r²SCAN+rVV10 predicts that an isolated slab with 8 metal-atom layers built from bulk non-polar Pbcn HfO$_2$ in the (011) orientation (indices for (a, b, c) = (4.9, 5.7, 5.2) Å, 3 H$_2$O(ads) per 38 Å² on each side) (remark: not checked against measurements) has a surface relaxation of the metal-layer spacing d_1,2 compared with the bulk crystal (first layer outermost, mean of both surfaces) of -0.9 %, a surface relaxation of the metal-layer spacing d_2,3 compared with the bulk crystal (first layer outermost, mean of both surfaces) of 1.0 %, a surface relaxation of the metal-layer spacing d_3,4 compared with the bulk crystal (first layer outermost, mean of both surfaces) of 0.4 % and a surface relaxation of the metal-layer spacing d_4,5 compared with the bulk crystal (first layer outermost, mean of both surfaces) of -0.4 %. r²SCAN+rVV10 predicts that a free-standing (010) film of 10 cation layers cut from θ (C2/m) Al2O3 (indexed on a 11.8 × 2.9 × 5.6 Å cell, with 3 H2O taken up on each face per 64 Å² cell) (remark: not checked against measurements) has a surface relaxation of the metal-layer spacing d_1,2 compared with the bulk crystal (first layer outermost, mean of both surfaces) of -6.4 %, a surface relaxation of the metal-layer spacing d_2,3 compared with the bulk crystal (first layer outermost, mean of both surfaces) of 3.4 %, a surface relaxation of the metal-layer spacing d_3,4 compared with the bulk crystal (first layer outermost, mean of both surfaces) of -0.8 %, a surface relaxation of the metal-layer spacing d_4,5 compared with the bulk crystal (first layer outermost, mean of both surfaces) of 0.5 % and a surface relaxation of the metal-layer spacing d_5,6 compared with the bulk crystal (first layer outermost, mean of both surfaces) of -0.2 %.